AgGeSeS2 (space group C2/m), (001) surface, ending in S over Ge | r2SCAN+rVV10 | E_vac − E_F 5.71 eV
Y3Rh2AgIn3 (space group P-62m), (11-21) surface, ending in half a plane of Ag over 2 Rh | r²SCAN | E_vac − E_F 3.71 eV
BiHgN(001) surface (space group P-1), Bi termination above Bi and N | r2SCAN+rVV10 | E_vac − E_F 4.20 eV
Sc2ZrCu (space group P4/mmm), (001) surface, ending in Sc over Cu | r²SCAN | E_vac − E_F 3.67 eV